First-principles data

Mg2Y in I4/mmm
functional: optB88-vdW
elastic constant C13: 29.81 GPa
elastic constant C33: 46.97 GPa
elastic constant C44: 38.46 GPa
Poisson's ratio (Hill average): 0.240
longitudinal speed of sound in a polycrystal: 4.752 km/s
transverse speed of sound in a polycrystal: 2.779 km/s

MoMn3Ge2C2 in P3m1
functional: PBEsol
elastic constant C13: 164.2 GPa
elastic constant C33: 318.2 GPa
elastic constant C44: 110.8 GPa
largest spin moment on one atom: 1.684 μB
Poisson's ratio (Hill average): 0.307
longitudinal speed of sound in a polycrystal: 6.413 km/s

Ga2Al5Sb7 in R3m
functional: PBEsol
elastic constant C13: 28.03 GPa
elastic constant C33: 103.6 GPa
elastic constant C44: 26.29 GPa
Poisson's ratio (Hill average): 0.265
Vickers hardness (empirical estimate): 4.483 GPa
longitudinal speed of sound in a polycrystal: 4.487 km/s

NbVCN in P-6m2
functional: PBEsol
elastic constant C13: 223.5 GPa
elastic constant C33: 624.2 GPa
elastic constant C44: 213.5 GPa
largest spin moment on one atom: 0.361 μB
Poisson's ratio (Hill average): 0.241
longitudinal speed of sound in a polycrystal: 8.951 km/s

MoRuHg in I4mm
functional: PBEsol
elastic constant C13: 134.9 GPa
elastic constant C33: 225.5 GPa
elastic constant C44: 78.17 GPa
Poisson's ratio (Hill average): 0.301
longitudinal speed of sound in a polycrystal: 4.554 km/s
transverse speed of sound in a polycrystal: 2.428 km/s

GaAl3P2Sb2 in P-4m2
functional: PBEsol
elastic constant C13: 51.08 GPa
elastic constant C33: 94.16 GPa
elastic constant C44: 45.35 GPa
Poisson's ratio (Hill average): 0.273
Vickers hardness (empirical estimate): 5.461 GPa
longitudinal speed of sound in a polycrystal: 5.458 km/s

FrScO2 in P6_3/mmc
functional: PBEsol
elastic constant C13: 35.22 GPa
elastic constant C33: 191.8 GPa
elastic constant C44: 26.64 GPa
Poisson's ratio (Hill average): 0.285
longitudinal speed of sound in a polycrystal: 4.731 km/s
transverse speed of sound in a polycrystal: 2.594 km/s

LiSrAs in P4/nmm
functional: LDA
elastic constant C13: 32.34 GPa
elastic constant C33: 65.05 GPa
elastic constant C44: 34.52 GPa
Poisson's ratio (Hill average): 0.215
longitudinal speed of sound in a polycrystal: 4.672 km/s
transverse speed of sound in a polycrystal: 2.814 km/s

HfPtCu2 in P4/mmm
functional: HSE06
elastic constant C13: 119.4 GPa
elastic constant C33: 162.8 GPa
elastic constant C44: 24.56 GPa
Poisson's ratio (Hill average): 0.411
longitudinal speed of sound in a polycrystal: 3.736 km/s
transverse speed of sound in a polycrystal: 1.449 km/s

Ca3S2Te in P-3m1
functional: PBEsol
elastic constant C13: 34.82 GPa
elastic constant C33: 89.61 GPa
elastic constant C44: 42.76 GPa
Poisson's ratio (Hill average): 0.229
longitudinal speed of sound in a polycrystal: 5.389 km/s
transverse speed of sound in a polycrystal: 3.196 km/s

ThOHI in R-3m
functional: rVV10
elastic constant C13: 14.12 GPa
elastic constant C33: 54.26 GPa
elastic constant C44: 10.88 GPa
Poisson's ratio (Hill average): 0.257

NaGaVO4 in I-4
functional: PBEsol
elastic constant C13: 35.86 GPa
elastic constant C33: 46.29 GPa
elastic constant C44: 21.43 GPa
largest spin moment on one atom: 0.757 μB
Poisson's ratio (Hill average): 0.333
longitudinal speed of sound in a polycrystal: 4.395 km/s

Fe6SnGe in P4/mmm
functional: PBEsol
elastic constant C13: 178.3 GPa
elastic constant C33: 224.7 GPa
elastic constant C44: 112.8 GPa
largest spin moment on one atom: 2.249 μB
Poisson's ratio (Hill average): 0.347
longitudinal speed of sound in a polycrystal: 5.637 km/s

MgIn2GeN4 in I-42m
functional: HSE12
elastic constant C13: 133.4 GPa
elastic constant C33: 197.3 GPa
elastic constant C44: 114.9 GPa
Poisson's ratio (Hill average): 0.294
longitudinal speed of sound in a polycrystal: 6.594 km/s
transverse speed of sound in a polycrystal: 3.559 km/s

Ti2Au in I4/mmm
functional: PBEsol
elastic constant C13: 139.3 GPa
elastic constant C33: 178.2 GPa
elastic constant C44: 97.96 GPa
Poisson's ratio (Hill average): 0.334
longitudinal speed of sound in a polycrystal: 4.793 km/s
transverse speed of sound in a polycrystal: 2.391 km/s

CsIrTe2 in P6_3/mmc
functional: HSE06
elastic constant C13: 25.65 GPa
elastic constant C33: 59.48 GPa
elastic constant C44: 21.31 GPa
Poisson's ratio (Hill average): 0.265
longitudinal speed of sound in a polycrystal: 3.287 km/s
transverse speed of sound in a polycrystal: 1.859 km/s

CdAl4As4S in R3m
functional: r2SCAN
elastic constant C13: 38.91 GPa
elastic constant C33: 145.2 GPa
elastic constant C44: 32.16 GPa
Poisson's ratio (Hill average): 0.277
longitudinal speed of sound in a polycrystal: 5.597 km/s
transverse speed of sound in a polycrystal: 3.110 km/s

HfTi2SiC4 in P3m1
functional: PBEsol
elastic constant C13: 135.2 GPa
elastic constant C33: 207.6 GPa
elastic constant C44: 48.89 GPa
Poisson's ratio (Hill average): 0.354
longitudinal speed of sound in a polycrystal: 6.585 km/s
transverse speed of sound in a polycrystal: 3.129 km/s

RbHgScF6 in P312
functional: HISS+SOC
elastic constant C13: 16.21 GPa
elastic constant C33: 22.35 GPa
elastic constant C44: 10.13 GPa
Poisson's ratio (Hill average): 0.332
longitudinal speed of sound in a polycrystal: 3.101 km/s
transverse speed of sound in a polycrystal: 1.555 km/s

YTiN2 in R-3m
functional: PBEsol
elastic constant C13: 133.5 GPa
elastic constant C33: 455.2 GPa
elastic constant C44: 177.4 GPa
Poisson's ratio (Hill average): 0.214
longitudinal speed of sound in a polycrystal: 8.554 km/s
transverse speed of sound in a polycrystal: 5.158 km/s

AuZn2AlTe4 in I-42m
functional: optPBE-vdW
elastic constant C13: 36.39 GPa
elastic constant C33: 60.14 GPa
elastic constant C44: 26.22 GPa
Poisson's ratio (Hill average): 0.310
longitudinal speed of sound in a polycrystal: 3.457 km/s
transverse speed of sound in a polycrystal: 1.815 km/s

TiTeHI in R3m
functional: LDA
elastic constant C13: 11.49 GPa
elastic constant C33: 41.35 GPa
elastic constant C44: 10.75 GPa
Poisson's ratio (Hill average): 0.248

Nb2RuCu in P4/mmm
functional: HISS
elastic constant C13: 206.9 GPa
elastic constant C33: 294.5 GPa
elastic constant C44: 122.7 GPa
Poisson's ratio (Hill average): 0.377
longitudinal speed of sound in a polycrystal: 5.574 km/s
transverse speed of sound in a polycrystal: 2.476 km/s

ordered Sc0.5In0.25Al0.25N in R3m
functional: PBEsol
elastic constant C13: 99.26 GPa
elastic constant C33: 439.0 GPa
elastic constant C44: 121.1 GPa
Poisson's ratio (Hill average): 0.238
longitudinal speed of sound in a polycrystal: 8.427 km/s
transverse speed of sound in a polycrystal: 4.942 km/s